Calculated properties

K₂InCl₄F (P4/mmm)
functional: r²SCAN+rVV10 shifted to the HSE06 gap
real part of the refractive index at 589 nm with the electric field perpendicular to c: 1.66
refractive index for 589 nm light polarised parallel to the c-axis: 1.59

Cr4SnSe8 (R-3m)
functional: r2SCAN
DOS at EF with SOC: 0.38 per eV per atom

Sr4Ir2Ga3 (C2/m)
functional: r2SCAN
Sr 4d partial density of states at the Fermi level per eV per Sr atom: 0.46
Ir 5d partial density of states at the Fermi level per eV per Ir atom: 0.39
Ga 4s partial density of states at the Fermi level per eV per Ga atom: 0.035
Ga 4p partial density of states at the Fermi level per eV per Ga atom: 0.42

AgCd₂GaS₄ (Pmn2₁)
functional: r2SCAN
energy separation ΔE to the next valence band: 0.02 eV

Sr₅Al₅Ge (P6̄m2)
functional: r2SCAN
minimum Al–Al interatomic distance: 2.69 Å
nearest-neighbour bond length d(Sr–Al): 3.30 Å
nearest-neighbour bond length d(Sr–Ge): 3.33 Å

NaZn(OH)₃ (P4₂bc)
functional: r²SCAN shifted to the HSE06 gap
energy at which direct absorption first reaches 1 per micrometre: 5.32 eV
theoretical offset of the absorption onset above the band gap: 0.09 eV
energy at which direct absorption first reaches 10 per micrometre: 6.01 eV
direct absorption coefficient at 589 nm: 0.00 per μm
ideal PCE at 0.5 μm absorber thickness (direct transitions only): 0.0 %

Zr₆Co₂Rh (Immm)
functional: r2SCAN
average QTAIM charge of Zr: 1.02 e
average QTAIM charge of Co: -1.88 e
average QTAIM charge of Rh: -2.37 e

Zr₅Ga (P4/mmm)
functional: r2SCAN
reflectance at a wavelength of 450 nm: 50 %
reflectance at a wavelength of 550 nm: 55 %
reflectance at a wavelength of 633 nm: 59 %
reflectance at a wavelength of 650 nm: 61 %

SrTi₂O₅ (Cmcm)
functional: r2SCAN
electron effective mass me* along the a direction: 1.1 m₀
me* along c: 2.4 m₀
me* along b: 26 m₀

C₁₄H₉ClN₂O₂S (P1̄)
functional: r²SCAN+rVV10
stiffness matrix element C24: 1.6 GPa
stiffness matrix element C25: -1.2 GPa
stiffness matrix element C26: 0.0 GPa
stiffness matrix element C34: -7.7 GPa
stiffness matrix element C35: -4.3 GPa
stiffness matrix element C36: 2.2 GPa

Rb4Sb2S5 (Cm)
functional: r²SCAN+rVV10
average QTAIM charge of Rb: 0.82 e
average QTAIM charge of Sb: 1.08 e
average QTAIM charge of S: -1.08 e

NiPt₅Al₂ (Pbam)
functional: r2SCAN
volume: 14.2 Å³ per atom